DFT results

- Ag2ReCl6 in P-31m, start: r²SCAN: spin-polarised G₀W₀@r2SCAN lowest empty d level relative to the conduction band minimum (G0W0 on top of r²SCAN) 0.00 eV
- V3(BO3)2 in Pnnm, start: r²SCAN: spin-polarised G₀W₀@r2SCAN lowest empty d level relative to the conduction band minimum (G0W0 on top of r²SCAN) 0.26 eV
- NiNb2O6 in P42/mnm: spin-polarised G₀W₀@r2SCAN lowest empty d level relative to the conduction band minimum (G0W0 on top of r²SCAN) 0.00 eV
- SrBiCdFeO6 in Pc: spin-polarised G₀W₀@r2SCAN lowest empty d level relative to the conduction band minimum (G0W0 on top of r²SCAN) 0.39 eV
- Mn2FeRuO6 in R3, start: r²SCAN: spin-polarised G₀W₀@r2SCAN lowest empty d level relative to the conduction band minimum (G0W0 on top of r²SCAN) 0.00 eV
- Sr2BiFeO6 in C2/m: spin-polarised G₀W₀@r2SCAN lowest empty d level relative to the conduction band minimum (G0W0 on top of r²SCAN) 0.07 eV
- NiFeCrO4 in Imma, start: r²SCAN: spin-polarised G₀W₀@r2SCAN lowest empty d level relative to the conduction band minimum (G0W0 on top of r²SCAN) 0.00 eV